First-principles data

We ran r²SCAN on HfCoNiSi2 (space group Cccm, orthorhombic) ((001) biaxial strain, ε = +1.2%) and found that its longest distance from Ni to its first shell of neighbours is 2.261 Å and its strain normal to the (001) plane is -0.750 %.
We ran r²SCAN on NiVO4 (space group P2/c, monoclinic) (uniaxial strain ∥ [010]: -1.5%) and found that its longest distance from Ni to its first shell of neighbours is 1.964 Å and its mean transverse strain is 0.490 %.